Calculated properties

tetragonal CuLi8 (space group I4/mmm, no. 139) / BEEF-vdW / calculated energy gap 0.0 eV
hexagonal xenon (space group P6_3/mmc, no. 194) / HSE06+D3 / elastic modulus C13 0.81 GPa / elastic modulus C33 3.39 GPa / elastic modulus C44 0.76 GPa / νH 0.277
CrFeRhGe (space group F-43m) / DFT-PBEsol (remark: without LO-TO splitting) / highest-frequency Γ mode without LO–TO splitting 230 cm-1
Ag2Cu5 (space group I4/mmm), started as I4/mmm / DFT-HSE06 / calculated energy gap 0.0 eV
orthorhombic LaNiGaSi (space group Cmcm, no. 63) / DFT-PBEsol (remark: without LO-TO splitting) / highest-frequency Γ mode without LO–TO splitting 329 cm-1
tetragonal K2LiAg3V2O8 (space group P-4, no. 81), +2% biaxial strain in the (001) plane / DFT-HSE06 / calculated lowest direct bandgap 3.041 eV
orthorhombic Hf3NbCN3 (space group Amm2, no. 38) / DFT-HSE06 / calculated energy gap 0.0 eV
AgZnAlSe3 (space group Cc) / DFT-PBEsol / heat of formation -0.6 eV per atom
tetragonal NbRu5C4 (space group P4/mmm, no. 123) / r²SCAN+SOC (remark: doubtful: it includes the strain energy of another functional's geometry) / heat of formation 0.8 eV per atom
trigonal Cs2CeBr6 (space group P-3m1, no. 164) / DFT-HSE06 / elastic modulus C33 12.30 GPa / elastic modulus C44 1.28 GPa / νH 0.333
hexagonal CaZnSi (space group P6_3/mmc, no. 194), -2.25% biaxial strain in the (0001) plane / optPBE-vdW / electronic density of states near the Fermi level (within about 0.2 eV) 0.278 states/eV per atom / strain energy 11.11 meV atom⁻¹ / mean biaxial stress (tension positive) -3.563 GPa
monoclinic CHP5O3 (space group Cc, no. 9) / HSE06+D3 / mean first-shell distance ⟨R⟩ for the P site 1.922 Å